Simulation summary

Within DFT-r2SCAN, the (010) face of TlIn$_{3}$S$_{5}$ [C2/m, no. 12] (outermost layer TlIn$_{3}$S$_{5}$, subsurface TlIn$_{3}$S$_{5}$, from the bulk band edges) is found to have an IP of 6.38 eV. The (0001) surface of GdNiP [P63/mmc] (ending in half a plane of Gd over NiP, pattern: 1 of 2 that end so) was studied in DFT-r2SCAN, where its E$_{vac}$ − E$_{F}$ equals 2.89 eV. Within DFT-r2SCAN, a neutral missing Pd atom in Pd$_{7}$Se$_{4}$ [P2$_{1}$2$_{1}$2, no. 18] (Wyckoff position 2a at (0, 0, 0.18), Pd-rich limit) is found to have a formation energy before relaxation of 0.53 eV and a total moment difference (final − initial) of 0.0 μ_B. Within r2SCAN with HSE06 band edges, Cl at the O position in NaVO$_{2}$F$_{2}$ [P2$_{1}$, no. 4] (lattice site 2a (0.22 0.04 0.56), growth environment most favourable for its incorporation) (remark: further charges may be stable) is found to have a charge-state +1 formation energy (E$_{F}$ at the VB maximum) of -1.74 eV and a charge-state 0 formation energy (E$_{F}$ at the VB maximum) of 0.81 eV. Within DFT-r2SCAN, a dilute solid solution of phosphorus in orthorhombic Cu$_{2}$GeSe$_{3}$ (remark: it replaces Se; with a chemical potential of -0.48 eV for the replaced atom) is found to have a solution enthalpy referenced to the pure solute element of -0.28 eV. Within DFT-r2SCAN, the (101) face of CaIr$_{2}$Ge$_{2}$ [I4/mmm, no. 139] (outermost layer Ge, subsurface Ir) is found to have an E$_{vac}$ − E$_{F}$ of 4.44 eV. Within DFT-r2SCAN, SrMo$_{2}$(PO$_{4}$)$_{3}$ [R$\bar{3}$c, no. 167] is found to have a ΔE$_{f}$ of -2.43 eV per atom. The (110) face of Mg$_{3}$MnNi$_{2}$ [Fd$\bar{3}$m, no. 227] (outermost layer 2 Mg, subsurface Mn and Ni) was studied in DFT-r2SCAN, where its E$_{vac}$ − E$_{F}$ equals 3.43 eV. Within DFT-HSE06, the (001) face of C$_{16}$H$_{26}$Cu$_{2}$N$_{4}$O$_{12}$ [P$\bar{1}$, no. 2] (outermost layer H, subsurface H, H, C, O, HO (out of H$_{2}$O) and C$_{2}$H, from the bulk band edges) is found to have an IP of 7.04 eV. La$_{2}$Te$_{5}$O$_{13}$ [P$\bar{1}$, no. 2] was studied in DFT-HSE06, where its computed monolayer bandgap E$_{g}$ equals 4.40 eV. Li on Cd's site in CdZn7Se8 [F-43m] was studied in r2SCAN with HSE06 band edges, where its E(0/-) - E$_{VBM}$ equals 0.12 eV and its E$_{CBM}$ - E(0/-) equals 2.09 eV. The (100) face of NaGe$_{2}$VO$_{6}$ [C2/c, no. 15] (outermost layer half a plane of NaV, subsurface O, from the bulk band edges) was studied in r2SCAN+U, where its IP equals 3.84 eV. Within DFT-r2SCAN, the (101) face of BaMn$_{2}$Sn$_{2}$ [I4/mmm, no. 139] (outermost layer half a plane of Ba, subsurface Mn) is found to have a surface formation energy of 0.86 J/m². HoBiI$_{6}$ [C2, no. 5] was studied in r2SCAN+rVV10 (remark: 4f levels left out), where its energy above the hull (EAH) equals 3 meV per atom, its D$_{calc}$ equals 5.52 g/cm³ and its formation energy with SOC equals -1.012 eV per atom. Within r2SCAN with HSE06 band edges, a Sr self-interstitial in SrBe$_{3}$O$_{4}$ [P$\bar{6}$2c, no. 190] (at the chemical potential limit most favorable to the defect) is found to have a charge-state +2 formation energy (E$_{F}$ at the VB maximum) of -5.27 eV and a charge-state 0 formation energy (E$_{F}$ at the VB maximum) of 4.25 eV. Within DFT-r2SCAN, the (0001) face of rhombohedral Al$_{4}$C$_{3}$ (outermost layer Al, subsurface C) is found to have an isotropic part of the surface stress tensor (positive for tension) of 2.6 N/m.